| Formula | Symmetry | System | Theory | Volume [Å³ per atom] |
|---|---|---|---|---|
| Sb4TeSe3Cl4 | P3m1, no. 156 | -0.8% equibiaxial strain in (0001) | MACE-MPA-0+D3(BJ) (machine-learned potential) | 30 |
| C6H17PN2O5 | P-1, no. 2 | - | r2SCAN+D3(BJ) | 8 |